Simulation summary

- Mg₄Ta₃TiN₈ (space group No. 166), substitutional O on the N site (next to 3 Mg, 2 Ta and 1 Ti), 1 in 16: r2SCAN+D3(BJ) density of states N(E) averaged over approximately E_F ± 0.4 eV 0.276 states/eV per atom
- Sc2AlSi2 (space group C2/m): MS-B86bl density of states N(E) averaged over approximately E_F ± 0.4 eV 0.439 states/eV per atom
- La₆AgGa (space group No. 12): rev-vdW-DF2 density of states N(E) averaged over approximately E_F ± 0.4 eV 1.105 states/eV per atom
- AuInSn (space group No. 216), substitutional Zn on the In site, 1 in 8: PBEsol (remark: doubtful) density of states N(E) averaged over approximately E_F ± 0.4 eV 0.323 states/eV per atom